Calculated properties

Measurements on Ag2GeTe3 (phase not stated) find a band gap of 0.25 eV (existence of the compound disputed). We ran HSE12s+SOC on Ag2GeTe3 (Imm2) and found that its calculated E<sub>gap</sub> is 0.00 eV.
We ran r²SCAN on Li substituting for Ge in TaGe2 (P3212) (1 in 18) and found that its ΔE<sub>sub</sub> is -0.14 eV.
When Co substituting for Li in CsLiHgSe2 (I-4m2) (1 in 5) is calculated with LDA (remark: doubtful: it includes the strain energy of another functional's geometry), the ΔE<sub>sub</sub> is 4.08 eV.
We ran TM on a substitutional vanadium impurity at the niobium site in NiNb<sub>2</sub>Si<sub>2</sub> (Immm) (7.14% V-doped) and found that its density of states within about 0.4 eV of the Fermi energy is 0.365 states/eV per atom.
We ran WC on Pb<sub>2</sub>InLa<sub>6</sub> (P-62m) and found that its density of states within about 0.4 eV of the Fermi energy is 1.416 states/eV per atom.
When a neutral Ni vacancy in MgRh2NiN (P4/mmm) (30-atom cell, from the pure elements) is calculated with r²SCAN, the formation energy is 0.56 eV.
We ran LDA on CdScCsCl<sub>6</sub> (11-20) (P312) (thickness t = 13.3 Å) (remark: doubtful: it includes the strain energy of another functional's geometry) and found that its E<sub>surf</sub> is 0.26 J m-2.
We ran SOGGA on Mg3ZnSe4 (P-43m) and found that its static ε<sub>r</sub> is 8.0.
When a neutral Ti-on-Cu antisite (next to 4 Co, 4 Cu and 6 Ti) in Ti4CoCu3 (I4mm) (32-atom cell, from the pure elements) is calculated with HSE (remark: doubtful: it includes the strain energy of another functional's geometry), the formation energy is 1.19 eV.
When the (010) surface of YAlN2 (Pna21) (7.0 Å film) is calculated with LDA (remark: doubtful: it includes the strain energy of another functional's geometry), the E<sub>surf</sub> is 1.67 J m-2.
When ordered ZrRhSb<sub>0.25</sub>As<sub>0.75</sub> (P-43m) is calculated with LDA (remark: doubtful: it includes the strain energy of another functional's geometry), the mixing enthalpy with respect to F-43m ZrRhSb and F-43m ZrRhAs is 16.64 meV/atom.
We ran GGA-PBEsol on NiBa<sub>2</sub>B<sub>2</sub>O<sub>6</sub> (1 0 0) (C2/m) (thickness t = 12.3 Å) and found that its E<sub>surf</sub> is 0.68 J m-2.
We ran rev-vdW-DF2 on InCu<sub>2</sub>Ba (11-20) (R-3m) (thickness t = 6.7 Å) and found that its work function Φ is 3.35 eV.
When the (11-20) surface of In3GaTe4 (R-3m) (4.3 Å film) is calculated with r²SCAN, the conduction band minimum below the vacuum level is 4.63 eV.
We ran r²SCAN on HgKS (0 0 1) (C2/m) (thickness t = 21.3 Å) and found that its valence band maximum below the vacuum level is 3.18 eV.
We ran LDA on ordered Mg<sub>1.5</sub>Zn<sub>0.5</sub>BiSbN<sub>4</sub> (P1) (remark: doubtful: it includes the strain energy of another functional's geometry) and found that its mixing enthalpy with respect to Pmn21 Mg<sub>2</sub>BiSbN<sub>4</sub> and Pmn21 Zn<sub>2</sub>BiSbN<sub>4</sub> is 2.262 meV/atom.
We ran LDA on a neutral vacant carbon site (site 3 of 3) in Zr<sub>2</sub>CN (P3m1) (36-atom host supercell) and found that its density of states within about 0.4 eV of the Fermi energy is 0.276 states/eV per atom.
When AgZrHfMg (P4mm) is calculated with GGA-PBEsol, the density of states within about 0.2 eV of the Fermi energy is 0.532 states/eV per atom, the mean Fermi speed is 4.176 10⁵ m/s, the G<sub>Hill</sub> is 40.14 GPa, the VRH Young's modulus is 103.7 GPa, the elastic modulus C<sub>11</sub> is 138.5 GPa and the elastic modulus C<sub>12</sub> is 33.48 GPa.
We ran BEEF-vdW on CoHfSi<sub>3</sub> (0 1 0) (Cmmm) (thickness t = 10.2 Å) (remark: doubtful: it includes the strain energy of another functional's geometry) and found that its E<sub>surf</sub> is 2.22 J m-2.
We ran r²SCAN on the (110) surface of RhNiCuGa (F-43m) (6.1 Å film) and found that its work function Φ is 4.89 eV.
We ran rMS-RPBEl on Al substituting for As in Ag3AsO4 (P-43n) (1 in 4) and found that its density of states within about 0.4 eV of the Fermi energy is 0.391 states/eV per atom.
We ran GGA-PBEsol on WTiZrSi<sub>2</sub> (Cmmm) and found that its mean atomic volume is 15.6 Å³/atom.
When the (110) surface of Ge2C (I41/amd) (7.4 Å film) is calculated with HISS, the density of states within about 0.2 eV of the Fermi energy is 0.278 states/eV per atom.
When SrGeS<sub>3</sub> (Pm-3m) is calculated with mBEEF, the mean atomic volume is 22.1 Å³/atom.